First-principles data

According to PET-OMAD-S (machine-learned potential), palladium monoselenide (P4₂/m) ((001) in-plane biaxial strain of -3%) has an energy relative to the unstrained structure of 15.39 meV per atom and a direction-averaged in-plane stress σ_ip (positive for tension) of -4.229 GPa.

According to PBE, PtNi₃Si₄ (platinum nickel silicide) (Pmc2₁) ((001) in-plane biaxial strain of -1.5%) (remark: doubtful) has an energy relative to the unstrained structure of 4.794 meV per atom.

At the MEAM (force field) level, CoCu intermetallic (P3m1) ((0001) in-plane biaxial strain of +1%) shows an energy relative to the unstrained structure of 2.110 meV per atom and a direction-averaged in-plane stress σ_ip (positive for tension) of 2.856 GPa.

At the PET-OMat-S (machine-learned potential) level, HfCoNiSi₂ (hafnium cobalt nickel silicide) (I4̄m2) (+3.6% (110) biaxial strain, out-of-plane dimension fixed) shows an energy relative to the unstrained structure of 42.05 meV per atom and a direction-averaged in-plane stress σ_ip (positive for tension) of 12.62 GPa.